Q: What does r2SCAN meta-GGA give for orthorhombic Ca2AgGaF8 (space group Cmmm)?
A: The Fröhlich polaron constant α of conduction electrons is 4.89, the polaron binding energy for electrons is 212 meV, the conduction-band polaron mass is 2.3 m₀, the hole Fröhlich coupling constant is 14.3 and the average LO phonon energy is 40 meV.

Q: What does PBEsol+U give for α-NiMoO4?
A: The highest infrared-active longitudinal optical mode frequency is 1013 1/cm.

Task: estimate the r²SCAN+rVV10 result for triclinic Cs2LiNbS4 (space group P-1) (remark: without LO-TO splitting).
Answer: highest optical phonon frequency at Γ 462 1/cm

Q: What does HSE06 + SOC give for negative charge carriers (e⁻) in monoclinic LaAl3O6 (space group C2/c)?
A: The S (600 K, doping 1e+18 cm⁻³) is -473 μV K⁻¹, the S (600 K, doping 1e+19 cm⁻³) is -278 μV K⁻¹ and the S (600 K, doping 1e+20 cm⁻³) is -114 μV K⁻¹.

Q: What does r²SCAN+rVV10 and r²SCAN give for orthorhombic MgZnTe2 (space group Pmn21) (remark: signs depend on the cell's orientation)?
A: The piezoelectric stress coefficient e15 is 0.06 C/m2, the piezoelectric stress coefficient e24 is 0.06 C/m2, the piezoelectric stress coefficient e31 is 0.05 C/m2, the piezoelectric stress coefficient e32 is 0.08 C/m2 and the piezoelectric stress coefficient e33 is -0.12 C/m2.

Q: What does HSE06 + SOC give for orthorhombic BaNi2P4?
A: The intrinsic σ/τ along c at 300 K is 180 ×10¹⁸ per Ω m s, the intrinsic σ/τ along c at 600 K is 190 ×10¹⁸ per Ω m s and the intrinsic σ/τ along c at 900 K is 190 ×10¹⁸ per Ω m s.

Task: estimate the r2SCAN meta-GGA result for Bi6ZrO8(PO4)2 (space group C2).
Answer: maximum longitudinal piezoelectric stress coefficient 1.73 C/m2, hydrostatic charge coefficient d_h (absolute value) 15.3 pC/N, maximum piezoelectric coupling k² for the thickness mode 6.5 % and thin-film piezo coefficient e31f (max.) 1.18 C/m2

Q: What does r²SCAN + SOC give for negative charge carriers (e⁻) in hexagonal BaZnPb (space group P63/mmc) (remark: The undoped crystal's own electrons and holes change the coefficient by 10 μV/K or more up to 10²¹ per cm³ at 300 K, up to 10²¹ at 600 K and up to 10²¹ at 900 K, and the second set's often at heavier doping and lower temperature too. Those values hang on the overlap, and on giving electrons and holes the same relaxation time. r2SCAN can close a real gap. HSE06 gives these bands no gap)?
A: The maximum PF/τ at 300 K is 7.1 ×10¹⁰ W/(m K² s), the maximum PF/τ at 600 K is 24 ×10¹⁰ W/(m K² s) and the maximum PF/τ at 900 K is 40 ×10¹⁰ W/(m K² s).